DFT (r2SCAN) gives Ta in hcp Ru at the symmetric tilt grain boundary with boundary plane (11-23) and rotation axis [1-100] (most compressed Ru substitutional site, solute coverage 1/0.83 nm⁻²) (remark: this method missed its lab check) a segregation energy from a substitutional site in bulk Ru (negative if bound) of -0.03 eV.